When HfCl4 adsorbed on a full inhibitor layer of CF3COOH (bound by CF3COOH → C2O2F3* + ½ H2; 6.1 per nm²) on bare Cu(111) (1.48 nm² cell) is calculated with r2SCAN+rVV10, the nearest-neighbour distance from the molecule's Hf to inhibitor F is 3.30 Å, the vertical distance of the precursor's Hf above the undisturbed layer's highest heavy atom is 3.2 Å and the q_Bader of the adsorbed molecule is 0.03 e.